First-principles data

CIF3 (Cmce) was studied in r2SCAN+rVV10, where its EFG Vzz (C) equals -2.09 ×10²¹ V/m², its EFG asymmetry parameter η at the C site equals 0.01, its EFG Vzz (I) equals 120 ×10²¹ V/m², its EFG asymmetry parameter η at the I site equals 0.06, its magnitude of CQ(I) equals 1993 MHz and its highest nuclear quadrupole resonance frequency of iodine equals 598 MHz. orthorhombic Sc2GaAl3 intermetallic (Fmmm) was studied in r2SCAN, where its EFG Vzz (Ga) equals 4.60 ×10²¹ V/m², its EFG asymmetry parameter η at the Ga site equals 0.05, its magnitude of CQ(Ga) equals 19.0 MHz and its highest nuclear quadrupole resonance frequency of gallium equals 9.51 MHz. Within r2SCAN, orthorhombic Pd14AgSe (palladium silver selenide) (Amm2) is found to have an EFG Vzz (Ag) of 6.12 ×10²¹ V/m², an EFG asymmetry parameter η at the Ag site of 0.04, an EFG Vzz (Se) of -3.42 ×10²¹ V/m² and an EFG asymmetry parameter η at the Se site of 0.63. Within r2SCAN, tetragonal Ti5MoFe4 intermetallic (P4/mmm) is found to have an EFG Vzz (Mo) of 2.36 ×10²¹ V/m², an EFG asymmetry parameter η at the Mo site of 0.00, a magnitude of CQ(Mo) of 1.25 MHz and a highest nuclear quadrupole resonance frequency of molybdenum of 0.376 MHz. triclinic NaKS2O7 (P-1) was studied in r2SCAN, where its EFG Vzz (K) equals -1.64 ×10²¹ V/m², its EFG asymmetry parameter η at the K site equals 0.66, its magnitude of CQ(K) equals 2.38 MHz, its highest nuclear quadrupole resonance frequency of potassium equals 1.28 MHz, its EFG Vzz (Na) equals 1.09 ×10²¹ V/m² and its EFG asymmetry parameter η at the Na site equals 0.89. SrAl12O19 (P63mc) was studied in r2SCAN, where its EFG Vzz (Sr) equals -1.56 ×10²¹ V/m², its EFG asymmetry parameter η at the Sr site equals 0.00, its magnitude of CQ(Sr) equals 11.5 MHz and its highest nuclear quadrupole resonance frequency of strontium equals 1.92 MHz. Y3Pt4Ga2 (C2/m) was studied in r2SCAN, where its EFG Vzz (Ga) equals 10.4 ×10²¹ V/m², its EFG asymmetry parameter η at the Ga site equals 0.14, its magnitude of CQ(Ga) equals 43.2 MHz and its highest nuclear quadrupole resonance frequency of gallium equals 21.7 MHz. Within r2SCAN, rhombohedral Ca2Rh3Sb (calcium rhodium antimonide) (R-3m) is found to have an EFG Vzz (Ca) of -0.42 ×10²¹ V/m², an EFG asymmetry parameter η at the Ca site of 0.00, a magnitude of CQ(Ca) of 0.414 MHz, a highest nuclear quadrupole resonance frequency of calcium of 0.089 MHz, an EFG Vzz (Rh) of -5.49 ×10²¹ V/m² and an EFG asymmetry parameter η at the Rh site of 0.03.